DFT results

crystal	case	theory	remark	C_Q(¹⁷O) [MHz]	asymmetry parameter η of the electric field gradient tensor
a-InGaZnO4 model prepared by cooling at 270 K/ps	O atom (neighbours Ga at 1.85 Å (which has 5 O), In at 2.09 Å (6 O), In at 2.11 Å (5 O); 2.78 Å from the defect) at an O vacancy holding two H (charge 0; as two H on metals; the missing O was bonded to 2 In and 2 Zn; nearest metals Zn at 1.8 Å, Zn at 2.0 Å, In at 2.2 Å, Ga at 3.4 Å and Ga at 3.5 Å)	LAK on r2SCAN geometries	such values missed their lab check; a learned potential made the glass; includes a lasting rearrangement of the glass	5.48	0.23